First-principles data

Crystal, Space group, Theory, "abs. cross section per particle volume (small sphere in water, 400–700 nm) [μm²/μm³]", "abs. cross section per particle volume (small sphere in water, 700–1350 nm) [μm²/μm³]"
GdCo3B2, P6/mmm, r²SCAN, 15, 4.7
NbGaAl2, I-4m2, r²SCAN, 6.5, 1.7
La4Ag2ZnAl, R-3m, r²SCAN, 22, 6.0
LuNiSi2, Cmcm, r²SCAN, 14, 7.9
Mg6NiCu, Amm2, r²SCAN, 11, 2.8
YHfPd4Al2, P-6m2, r²SCAN, 21, 6.0
Nb5GaGe2, I4/mcm, r²SCAN, 12, 4.9
Sc2Cu, Cmcm, r²SCAN, 24, 7.2
Sc3BiSb2, Immm, r2SCAN+rVV10, 12, 4.2
Y4CuAg3, P4/mmm, r²SCAN, 33, 7.1
Sc2PdZn, P4/mmm, r²SCAN, 26, 8.1
LaRu, P63/mmc, r²SCAN, 11, 3.8